First-principles data

Task: estimate the HSE06 on r2SCAN geometries result for an O atom (bonded to 1 In, 1 Ga and 1 Zn; 3.03 Å from the defect) at interstitial H (charge -1; as H on metal; nearest metals Zn at 1.8 Å, In at 1.9 Å, In at 2.8 Å, Ga at 2.8 Å and In at 3.1 Å) in low-density a-InGaZnO4 model with ρ = 5.24 g·cm⁻³ (remark: such values missed their lab check; a learned potential made the glass; usually not the lowest form at this charge).
Answer: nuclear quadrupole coupling constant C_Q of ¹⁷O 4.47 MHz